{"compound": "β-Si3N4", "space_group": "P63/m, no. 176", "system": "C_Si–V_N pair, charge -1, on the N site with 3 Si at 1.73 to 1.74 Å, atom: C with 3 N at 1.55 to 1.56 Å, part of the defect", "method": "PBEsol ΔSCF on r2SCAN geometries", "remark": "such values missed their lab check", "C 1s XPS chemical shift vs. C on the Si site (q = 0) [eV]": -4.15}
{"compound": "4H-SiC", "space_group": "P63mc, no. 186", "system": "Ge_Si, 4H structure, h site of the Si sublattice, 1e20 uncharged defects per cm³, mean over all directions", "method": "r2SCAN + T-matrix and Boltzmann transport", "remark": "this method missed its lab check", "suppression of the phonon thermal conductivity at room temperature [%]": 48, "extra thermal resistivity at room temperature [m K/kW]": 2.1}
{"compound": "amorphous In-Ga-Zn oxide (In:Ga:Zn = 3:1:1)", "system": "O atom (bonded to 1 In and 3 Zn; 3.98 Å from the defect) at interstitial H (charge +1; as a hydroxyl; nearest metals In at 2.6 Å, Zn at 2.7 Å, In at 2.7 Å, Ga at 2.7 Å and In at 2.8 Å)", "method": "r²SCAN", "remark": "such values missed their lab check; a learned potential made the glass; the sign means little, as η is near 1", "¹⁷O NMR quadrupolar coupling parameter C_Q [MHz]": 3.08, "asymmetry parameter η of the electric field gradient tensor": 0.98}
{"compound": "gaseous ReOBr⁻", "system": "anion of: bromooxorhenium", "method": "ωB97M-V//ωB97X-D3(BJ)", "ground-state spin multiplicity (2S + 1)": 2}